tetragonal KNi2S2 in I4/mmm, No. 139 by r²SCAN (remark: the magnetic order is undecided) → magnetic moment 0.6 μB per atom
monoclinic NiRuSb6 in C2/m, No. 12 by r²SCAN → formation energy -0.2 eV per atom
Tl2PbGeTe4 in I-42m by HSE06 → calculated least direct gap 0.72 eV
Mn2O3 in C2/c by r2SCAN+U → spin polarisation of a current along its best direction 0.0 %, largest altermagnetic splitting 0.00 eV, mean altermagnetic splitting 0.000 eV, lead of the best altermagnetic order over the best other -45.5 meV per magnetic atom